Simulation summary

Fe6CoGe (space group R-3m), neutral Co vacancy, 32-atom cell by r2SCAN meta-GGA → density of states within about 0.4 eV of the Fermi level 0.504 states/eV per atom, spin polarisation near the Fermi level -30.04 %, net spin moment of the cell 69.01 μB, largest spin moment on one atom 3.012 μB
NbSe2 (space group P63/mmc) by HSE06 hybrid DFT → density of states within about 0.4 eV of the Fermi level 0.522 states/eV per atom
YScPd4Sn2 (space group R-3m, No. 166), Sb atom occupying a Sn lattice site, 1/8 substitution by r2SCAN meta-GGA → density of states within about 0.4 eV of the Fermi level 0.453 states/eV per atom
B3N2As (space group P3m1, No. 156), neutral B antisite on the As site (site 1 of 2), simulation box of 48 atoms by GFN1-xTB (tight binding) → density of states within about 0.4 eV of the Fermi level 0.045 states/eV per atom
Ti5V3C2N2 (space group Cm, No. 8) by HSE06 hybrid DFT → density of states within about 0.4 eV of the Fermi level 0.398 states/eV per atom
Au4Cu3In (space group C2/m, No. 12), neutral Cu vacancy (next to 8 Au and 4 Cu), simulation box of 32 atoms by GGA-PBEsol (remark: doubtful: it relaxed to a cell whose proportions differ from the given one's by over 8%) → density of states within about 0.4 eV of the Fermi level 0.305 states/eV per atom
NbMo3As6 (space group Cm, No. 8) by r2SCAN+D3(BJ)-ATM → density of states within about 0.4 eV of the Fermi level 0.398 states/eV per atom
Hf2Rh (space group Fd-3m), Ta substituting for Hf (6-fold site), 1 in 16 by vdW-DF3-opt2 → density of states within about 0.4 eV of the Fermi level 0.962 states/eV per atom
NbPt5Cu2 (space group C2/m, No. 12) by GGA-PBEsol (remark: doubtful: it relaxed to a cell whose proportions differ from the given one's by over 8%) → density of states within about 0.4 eV of the Fermi level 0.633 states/eV per atom
SrCa2Ga2 (space group P4/mbm, No. 127), neutral Sr vacancy, simulation box of 30 atoms by HSE06 hybrid DFT (remark: doubtful) → density of states within about 0.4 eV of the Fermi level 0.509 states/eV per atom
AuCu5Sn3Bi3 (space group P3m1), Ni substituting for Cu (site 1 of 5), 1 in 15 by r2SCAN meta-GGA → density of states within about 0.4 eV of the Fermi level 0.392 states/eV per atom
Zr3W3C5 (space group Cm, No. 8), Hf atom occupying a Zr lattice site (site 1 of 2), with 11.1% hafnium by optB88-vdW → density of states within about 0.4 eV of the Fermi level 0.372 states/eV per atom
CaYSe2 (space group P4/mmm), Zr substituting for Ca, 1 in 8 by HSE12s → density of states within about 0.4 eV of the Fermi level 0.292 states/eV per atom
Ni7B3 (space group P63mc, No. 186) by HSE06 hybrid DFT → density of states within about 0.4 eV of the Fermi level 0.330 states/eV per atom
Zr6FeBi2 (space group P31m, No. 157) by HISS → density of states within about 0.4 eV of the Fermi level 0.576 states/eV per atom
TiMoS2Te2 (space group P-6m2), Sc substituting for Mo, 1 in 4 by vdW-DF-cx → density of states within about 0.4 eV of the Fermi level 0.683 states/eV per atom
CrSnO2 (space group P63/mmc), neutral Cr interstitial, 32-atom cell by r2SCAN meta-GGA → density of states within about 0.4 eV of the Fermi level 0.157 states/eV per atom, spin polarisation near the Fermi level 16.64 %, net spin moment of the cell 27.33 μB, largest spin moment on one atom 2.918 μB
SnSi3 (space group P3m1, No. 156), neutral Sn vacancy (site 2 of 2), simulation box of 32 atoms by r2SCAN meta-GGA (remark: doubtful: a label or description may not fit the structure that was computed) → density of states within about 0.4 eV of the Fermi level 0.124 states/eV per atom
Nb4Mo3Ni (space group Pmmm, No. 47) by r2SCAN meta-GGA → density of states within about 0.4 eV of the Fermi level 0.799 states/eV per atom
Ge5Si5C2 (space group P1, No. 1) by MS1 → density of states within about 0.4 eV of the Fermi level 0.088 states/eV per atom
Sc8FeCu2 (space group C2/m), neutral Fe-on-Cu antisite, 33-atom cell by r2SCAN+rVV10 → density of states within about 0.4 eV of the Fermi level 0.781 states/eV per atom
Cs2IrBr5 (space group P4/mmm, No. 123) by r2SCAN meta-GGA → density of states within about 0.4 eV of the Fermi level 0.610 states/eV per atom, spin polarisation near the Fermi level -26.19 %, largest spin moment on one atom 0.321 μB
Ba2PdAg3Sb4 (space group P-4m2, No. 115), Cd atom occupying an Ag lattice site (4-fold site), 1/12 substitution by GGA-PBEsol → density of states within about 0.4 eV of the Fermi level 0.391 states/eV per atom
Mo4P3As5 (space group Cm), neutral As vacancy (site 5 of 5), 36-atom cell by vdW-DF2 → density of states within about 0.4 eV of the Fermi level 0.438 states/eV per atom